We ran PBEsol on HSE06 geometries on a C dopant on an O site next to a C dopant on an O site in β-Ga₂O₃ [C2/m] (charge +1, spin 1/2, on the O site with 3 Ga at a mean 1.91 Å and the O site with 3 Ga at a mean 1.91 Å, about Ci symmetry, nucleus: Ga with 5 O at 1.94 to 2.11 Å and 1 C at 2.13 Å, 2.13 Å from the atom with the most spin, mean of 2 alike) (remark: the isotropic part lacks core polarization) and found that its isotropic ⁶⁹Ga hyperfine coupling a is 618 MHz and its axial ⁶⁹Ga hyperfine coupling b (A∥ = a + 2b) is 23.1 MHz.